DFT (r2SCAN) gives HfTa2Sn3 (Cmmm, #65) a net spin moment of 0.00 μB/atom. DFT (r2SCAN) gives CoZnB (C2/m, #12) a calculated bandgap energy of 0.00 eV.